Calculated properties

Mo(C₆H₆) adsorbed on the Mo(110) surface precovered with 11.4 × 10^14 O atoms/cm², simulation cell of 1.75 nm² in the surface plane | RPBE//rev-vdW-DF2 (remark: the same calculation in rev-vdW-DF2 missed its lab check on clean surfaces; the layer rearranges into a higher form than its reference, and a lower one may exist; an adsorbate's ring lies on the surface, and has nearly left its metal; the layer has a lower arrangement that the search missed; the clean surface was searched harder than the layer; the clean surface's cell may differ in width; it binds differently on the clean surface) | adsorption energy relative to that on the clean surface (positive = destabilized) 0.87 eV